Density: theory against experiment

tychite (Na6Mg2(CO3)4(SO4)). Calculations give 2.62 g/cm³ with r²SCAN. Measurements give 2.6 g/cm³ (tychite), 2.588 g/cm³ (tychite), 2.549 g/cm³ (tychite) and 2.59 g/cm³ (tychite, calculated from X-ray cell).

α-Li3N. Calculations give 1.41 g/cm³ with LDA, 1.33 g/cm³ with r²SCAN and 1.308 g/cm³ with GGA-PBE. In the lab it is 1.28 g/cm³, 1.27 g/cm³, 1.2954 g/cm³ (hexagonal) and 1.3 g/cm³.

Cu2CdSnSe4 (I-42m). Calculations give 6.03 g/cm³ with LDA. In the lab it is 5.76 g/cm³ (tetragonal, experimental), 5.77 g/cm³ (stannite, 298 K) and 5.778 g/cm³ (stannite, 300 K, X-ray).

wurtzite BeO (P63mc). Calculations give 3.014 g/cm³ with GGA-PBEsol, 3.03 g/cm³ with r²SCAN and 3.05 g/cm³ with HSE06. Experiment gives 3 g/cm³ (fiber) and 3.01 g/cm³ (α).

SmSI (R-3m). Calculations give 5.26 g/cm³ with rev-vdW-DF2, 4.72 g/cm³ with GGA-PBE and 5.27 g/cm³ with optB86b-vdW. In the lab it is 5.28 g/cm³ (rhombohedral, X-ray density) and 5.27 g/cm³ (rhombohedral, X-ray density).

La6BO6N3 (Cmcm). Calculations give 6.48 g/cm³ with r²SCAN. In the lab it is 6.437 g/cm³ (orthorhombic, calculated from X-ray cell).

chalcanthite (CuSO4·5H2O). Calculations give 2.39 g/cm³ with r²SCAN+rVV10 and 2.39 g/cm³ with r²SCAN+U+rVV10. Measurements give 2.286 g/cm³ (chalcanthite, specific gravity), 2.3 g/cm³ (298 K), 2.284 g/cm³ (triclinic, single crystal) and 2.28 g/cm³ (293 to 298 K).

BaAl3(HPO4)(PO4)(OH)6 (Cm). Calculations give 3.44 g/cm³ with r²SCAN+rVV10. Experiment gives 3.41 g/cm³ (gorceixite, calculated from cell, X-ray).

Ti(HAsO4)2·H2O (P21/c). Calculations give 3.43 g/cm³ with r²SCAN+rVV10. Experiment gives 3.34 g/cm³ (α).

Fe2TiO4 (Fd-3m). Calculations give 5.008 g/cm³ with GGA-PBEsol, 4.795 g/cm³ with GGA-PBE and 4.81 g/cm³ with HSE06. In the lab it is 4.78 g/cm³ (ulvöspinel, specific gravity of mineral) and 4.776 g/cm³ (ulvospinel).

xenotime YPO4. Calculations give 4.145 g/cm³ with GGA-PBE, 4.25 g/cm³ with HSE06 and 4.25 g/cm³ with r²SCAN. Experiment gives 4.25 g/cm³ (xenotime) and 4.307 g/cm³ (xenotime, 298 K).

α-Gd2S3. Calculations give 6.418 g/cm³ with GGA-PBEsol, 6.14 g/cm³ with HSE06 and 6.13 g/cm³ with r²SCAN. In the lab it is 6.19 g/cm³ (orthorhombic).